{"formula": "NbB2 (niobium diboride)", "sg": "P6/mmm", "case": "F bound to the Nb vacancy", "xc": "r2SCAN+rVV10 on rescaled r2SCAN geometries", "remark": "not checked against measurements; the real crystal is probably full of vacancies, unlike this ideal one", "log₁₀(N_vac/N_host) for a trapped F fraction of 0.5 at T = 100 °C": -47.6, "log₁₀(N_vac/N_host) for a trapped F fraction of 0.5 at T = 400 °C": -26.8, "log₁₀(N_vac/N_host) for a trapped F fraction of 0.5 at T = 800 °C": -17.1}
{"formula": "Ta5N6", "sg": "P6_3/mcm", "case": "F bound to the N vacancy", "xc": "PBEsol on rescaled r2SCAN geometries", "remark": "not checked against measurements; the real crystal is probably full of vacancies, unlike this ideal one", "log₁₀(N_vac/N_host) for a trapped F fraction of 0.5 at T = 100 °C": -41.5, "log₁₀(N_vac/N_host) for a trapped F fraction of 0.5 at T = 400 °C": -23.3, "log₁₀(N_vac/N_host) for a trapped F fraction of 0.5 at T = 800 °C": -14.8}
{"formula": "Co", "sg": "P63/mmc", "case": "F trapped at a vacancy, ferromagnetic", "xc": "RPBE", "remark": "not checked against measurements", "log₁₀(N_vac/N_host) for a trapped F fraction of 0.5 at T = 100 °C": -37.7, "log₁₀(N_vac/N_host) for a trapped F fraction of 0.5 at T = 400 °C": -21.4, "log₁₀(N_vac/N_host) for a trapped F fraction of 0.5 at T = 800 °C": -13.8}